DFT-PBEsol predicts that Ba replacing K (BaK) (8-fold site) in K2P3 (Fddd) (1 in 16) has a substitution energy E_sub of -0.63 eV.